DFT results

When a near-interface Si dangling bond (three Si–C back bonds) in SiO2/4H-SiC(11-20) after H addition (0.8 Å into the 4H-SiC from interface 2) is calculated with HSE06 (remark: one site in one model; shallow levels aren't counted; a lower structure may be missing), the thermodynamically stable charge state over the entire 4H-SiC band gap is 0.00 e.